First-principles data

[SevenNet-0 (machine-learned potential)] ZnCd2Al3Bi3S3 [Cm]: lowest optical-branch frequency at the BZ center (negative for an imaginary mode) = 38.10 1/cm
[r²SCAN] SbNO [I212121, No. 24]: calculated VBM–CBM gap = 1.54 eV
[HISS] ordered In0.5Ga0.5As0.25P0.5Sb0.25 [P2, No. 3], under biaxial strain of +2% in the (100) plane, other dimensions fixed: calculated min. direct gap = 0.762 eV, E_strained − E_unstrained = 9.831 meV atom⁻¹, average in-plane stress (tensile positive) = 2.990 GPa
[PBEsol] rhombohedral BiBaO3, under biaxial strain of +2.25% in the (11-20) plane, other dimensions fixed: average in-plane stress (tensile positive) = 4.968 GPa
[vdW-DF3-opt2] intermetallic TiMnRhPb [F-43m, No. 216]: lowest optical-branch frequency at the BZ center (negative for an imaginary mode) = 179.2 1/cm
[HLE16] ordered Zn0.5Cd0.5SiAs2 [I-4, No. 82]: harmonic mean of the directional hole effective masses = 0.206 mₑ
[HISS+SOC] intermetallic Mg4RhAg [P4/mmm, No. 123], under 1.5 GPa: V/N = 17.7 Å³ per atom
[SOGGA] intermetallic Ta4CuAu2 [Cmmm, No. 65]: lowest optical-branch frequency at the BZ center (negative for an imaginary mode) = 61.44 1/cm
[SevenNet-l3i5 (machine-learned potential)] CaInFeF6 [P312]: lowest optical-branch frequency at the BZ center (negative for an imaginary mode) = 47.13 1/cm
[r2SCAN+D3(BJ)] ZrSn2Se4Te2 [P3m1]: enthalpy of formation = -0.67 eV/atom
[r²SCAN] barium rhenium hydride Ba2ReH7 [Cm, No. 8], under biaxial strain of +1.6% in the (001) plane, other dimensions fixed: E_strained − E_unstrained = 2.186 meV atom⁻¹, average in-plane stress (tensile positive) = 1.475 GPa
[r2SCAN+D3(BJ)] RhAlBr6 [C2], on the lattice of RhAlCl6: lowest optical-branch frequency at the BZ center (negative for an imaginary mode) = 86.42 1/cm